DFT (PBEsol) run on PtSi4P4 [P1] finished: bulk modulus = 100 GPa
rVV10 run on LaAt3 [Cmcm, No. 63] finished: bulk modulus = 21 GPa
DFT (PBEsol) run on PdPt3In4 [Im-3m, No. 229] finished: bulk modulus = 156 GPa
DFT (r2SCAN) run on ZrRhAs [F-43m] finished: bulk modulus = 160 GPa
DFT (PBEsol) run on Hf2NbAg [P4/mmm] finished: bulk modulus = 128 GPa
PET-OMat-S (machine-learned potential) run on Ca2Pd3Ag [R-3m, No. 166] finished: bulk modulus = 84 GPa
HSE12 run on TiTaNi2Si4 [Pmm2, No. 25] finished: bulk modulus = 171 GPa
DFT (PBEsol) run on Ca2Pd2TeSeO12 [C2, No. 5] finished: bulk modulus = 112 GPa
DFT (r2SCAN) run on Au4Cu2LiZn2 [C2/m, No. 12] finished: bulk modulus = 123 GPa
DFT (PBEsol) run on MgZnSi2P4 [I-4, No. 82] finished: bulk modulus = 84 GPa
MACE-MPA-0 (machine-learned potential) run on Pt3Ni2Au [P4/mmm, No. 123] finished: bulk modulus = 207 GPa
PET-OMAD-S+D3(BJ) (machine-learned potential) run on Sc4Rh5In [P4/mmm, No. 123] finished: bulk modulus = 159 GPa
MACE-MPA-0 (machine-learned potential) run on CsRbIn2Br4 [C2] (remark: doubtful: it relaxed to a cell whose proportions differ from the given one's by over 8%) finished: bulk modulus = 9 GPa
DFT (PBEsol) run on Nb3Ru3GeSi2 [P-62m] finished: bulk modulus = 243 GPa
DFT (r2SCAN) run on Ti4PdAu [P4/mmm, No. 123] finished: bulk modulus = 148 GPa
DFT (PBEsol) run on FeCo6Ga3 [P2_1/m, No. 11] finished: bulk modulus = 203 GPa